Compound	Symmetry	Case	Method	Remark	Result
Zn4BeS5	I-4m2, No. 119	indium on the zinc site (InZn) (site 2 of 2), site fraction 1/20	DFT (PBEsol)	doubtful: the moment doesn't fit the electron count, so bands are partly filled on this k-mesh	net spin magnetization integrated over the cell 0.829 μB; largest local spin magnetic moment μ_spin 0.188 μB
OsKOCl4	-	cesium on the potassium site (CsK) in a sheet, site fraction 1/4	mBEEF	doubtful	net spin magnetization integrated over the cell 2.667 μB
Zn4FeZr	F-43m, No. 216	chromium on the iron site (CrFe), site fraction 1/4	optPBE-vdW	-	net spin magnetization integrated over the cell 2.08 μB; largest local spin magnetic moment μ_spin 1.529 μB
GaCr2C MAX phase	-	lead on the gallium site (PbGa), 12.5% Pb doping	r2SCAN meta-GGA	doubtful	net spin magnetization integrated over the cell 21.81 μB
SrAgVO4	P21/m	neutral Ag vacancy, 28-atom cell	DFT (PBEsol)	-	net spin magnetization integrated over the cell 0.999 μB; largest local spin magnetic moment μ_spin 0.172 μB
SnNiO3	R3c, No. 161	copper on the nickel site (CuNi), site fraction 1/8	mBEEF	-	net spin magnetization integrated over the cell 1 μB; largest local spin magnetic moment μ_spin 1.635 μB
Mn2VSe3	Pm, No. 6	chromium on the manganese site (Cr_Mn) (8-fold site), site fraction 1/8	vdW-DF2	doubtful: the moment doesn't fit the electron count, so bands are partly filled on this k-mesh	net spin magnetization integrated over the cell 0.598 μB; largest local spin magnetic moment μ_spin 3.450 μB
Cd5MgS5Se	P3m1, No. 156	antimony on the selenium site (SbSe), site fraction 1/4	DFT (PBEsol)	doubtful: the moment doesn't fit the electron count, so bands are partly filled on this k-mesh	net spin magnetization integrated over the cell 0.556 μB; largest local spin magnetic moment μ_spin 0.160 μB
Al2GaN3	P4/nmm, No. 129	oxygen on the nitrogen site (ON) (next to 5 Al and 1 Ga), site fraction 1/24	r²SCAN+D3(BJ)	doubtful	net spin magnetization integrated over the cell 0.125 μB; largest local spin magnetic moment μ_spin 0.018 μB
In5As3S3	Pm, No. 6	zinc on the indium site (ZnIn) (next to 4 As), site fraction 1/15	r²SCAN+D3(BJ)	doubtful	net spin magnetization integrated over the cell 0.347 μB; largest local spin magnetic moment μ_spin 0.068 μB
Al4Ga4Te3Se5	P3m1, No. 156	chlorine on the selenium site (ClSe) (site 2 of 5), site fraction 1/20	PBEsol+D3	doubtful: the moment doesn't fit the electron count, so bands are partly filled on this k-mesh	net spin magnetization integrated over the cell 0.778 μB; largest local spin magnetic moment μ_spin 0.138 μB
Re2SSe3	P-1, No. 2	phosphorus on the selenium site (PSe) (site 2 of 3), site fraction 1/18	r²SCAN+D3(BJ)	-	net spin magnetization integrated over the cell 1 μB; largest local spin magnetic moment μ_spin 0.383 μB